- RbF(100)/rhombohedral BaTiO3(11-20): r2SCAN+rVV10 work per unit area to separate the interface into two free surfaces 0.39 J/m2, shortest interatomic distance across the interface 2.59 Å, potential step due to the interface dipole -1.95 eV
- SiO2(100) [I-42d]/ScAlO3(100): r2SCAN+rVV10 work per unit area to separate the interface into two free surfaces 2.25 J/m2, shortest interatomic distance across the interface 1.60 Å, potential step due to the interface dipole -0.07 eV